Calculated properties

Pt2CuIn (space group No. 123) was studied in DFT (LDA), where its D(E) averaged from about 0.2 eV below to about 0.2 eV above EF equals 0.243 states/eV per atom and its mean Fermi speed equals 6.264 10⁵ m/s.
SbAs (space group No. 160) (+1.5% shear strain between [11-20] and [0001]) was studied in r2SCAN+D3(BJ), where its D(E) averaged from about 0.2 eV below to about 0.2 eV above EF equals 0.065 states/eV per atom, its strain energy Es equals 0.768 meV/atom and its shear stress τ equals 0.648 GPa.
Within PW91, CaIn (space group No. 221) (-2% uniaxial strain along [111]) is found to have a D(E) averaged from about 0.2 eV below to about 0.2 eV above EF of 0.486 states/eV per atom, a mean Fermi speed of 8.915 10⁵ m/s, a strain energy Es of 2.916 meV/atom and a σ (uniaxial, tension positive) of -1.654 GPa.
ordered BaZr0.5Ti0.5Se3 (space group No. 164) was studied in DFT-PBE, where its D(E) averaged from about 0.2 eV below to about 0.2 eV above EF equals 0.300 states/eV per atom.
Within DFT (LDA), ordered Hf0.5Zr0.5C (space group No. 166) is found to have a D(E) averaged from about 0.2 eV below to about 0.2 eV above EF of 0.147 states/eV per atom.
W2CoNi (space group No. 123) was studied in rSCAN (remark: not the ground state), where its D(E) averaged from about 0.2 eV below to about 0.2 eV above EF equals 0.850 states/eV per atom, its mean Fermi speed equals 3.385 10⁵ m/s, its spin polarization near the Fermi level equals 18.96 % and its maximum local spin moment equals 1.639 Bohr magnetons.
VFe (space group Pm-3m) was studied in DFT-PBEsol, where its D(E) averaged from about 0.2 eV below to about 0.2 eV above EF equals 1.335 states/eV per atom, its mean Fermi speed equals 2.818 10⁵ m/s, its spin polarization near the Fermi level equals 62.36 % and its maximum local spin moment equals 0.924 Bohr magnetons. In experiments on it, the ordered moment is 1.14 μB (CsCl type, ordered, for Fe, approximate, derived from sublattice moments of 80% ordered sample).
Within DFT-r2SCAN, IrRu3Si4 (space group No. 6) (on the lattice of IrNi3Si4) is found to have a D(E) averaged from about 0.2 eV below to about 0.2 eV above EF of 0.565 states/eV per atom.